Computed values

crystal  symmetry  method  modulus of the Ti atomic spin moment with SO coupling [μB]
Hf3Ti2Ir3  P6_3/mcm  r2SCAN  0.24